Calculated properties

According to r2SCAN, an O atom (bonded to 2 In, 1 Ga and 1 Zn at 1.94 to 2.28 Å) in low-density amorphous InGaZnO4 (5.24 g/cm³) (defect-free, quenched sample 2) (remark: such values missed their lab check; a learned potential made the glass) has a ¹⁷O NMR quadrupolar coupling parameter C_Q of 2.53 MHz and an asymmetry parameter η of the electric field gradient tensor of 0.28.